Calculated properties

[HSE06] monoclinic Ga2O3, Hf-for-Ga substitution, octahedral Ga site, charge +1: minimum principal value of the onsite force-constant tensor Φ_ii of the hafnium atom = 20.9 eV/Å², intermediate principal on-site spring constant k_mid of hafnium = 26.7 eV/Å², on-site force constant of Hf along the stiffest direction = 30.1 eV/Å²
[PBEsol] zincite (ZnO), Hf-for-Zn substitution, charge +2: minimum principal value of the onsite force-constant tensor Φ_ii of the hafnium atom = 27.2 eV/Å², intermediate principal on-site spring constant k_mid of hafnium = 32.8 eV/Å², on-site force constant of Hf along the stiffest direction = 32.8 eV/Å²
[r²SCAN] 4H-SiC, Hf-for-Si substitution, 4H polytype, quasi-cubic (k) Si site, neutral: minimum principal value of the onsite force-constant tensor Φ_ii of the hafnium atom = 24.8 eV/Å², intermediate principal on-site spring constant k_mid of hafnium = 30.1 eV/Å², on-site force constant of Hf along the stiffest direction = 30.1 eV/Å²
[HSE06] zinc-blende InAs in F-43m, No. 216, Hf-for-In substitution, charge +1: Hf self-force constant (same in all directions) = 12.7 eV/Å²
[r²SCAN] zinc-blende GeSi, Hf-for-Si substitution, ordered model, neutral: Hf self-force constant (same in all directions) = 13.2 eV/Å²
[PBEsol] cubic BAs, Hf-for-B substitution, charge +1, Hf relaxed off the site (remark: from a small supercell, whose images affect the defect strongly): minimum principal value of the onsite force-constant tensor Φ_ii of the hafnium atom = 6.4 eV/Å², intermediate principal on-site spring constant k_mid of hafnium = 25.4 eV/Å², on-site force constant of Hf along the stiffest direction = 25.4 eV/Å²
[PBEsol] α-GaN, Hf-for-Ga substitution, charge +1 (remark: from a small supercell, whose images affect the defect strongly): minimum principal value of the onsite force-constant tensor Φ_ii of the hafnium atom = 26.6 eV/Å², intermediate principal on-site spring constant k_mid of hafnium = 30.8 eV/Å², on-site force constant of Hf along the stiffest direction = 30.8 eV/Å²
[HSE06] bixbyite In2O3 in Ia-3, Hf on In's site, C2-symmetric In site, charge +1: minimum principal value of the onsite force-constant tensor Φ_ii of the hafnium atom = 22.9 eV/Å², intermediate principal on-site spring constant k_mid of hafnium = 24.0 eV/Å², on-site force constant of Hf along the stiffest direction = 24.3 eV/Å²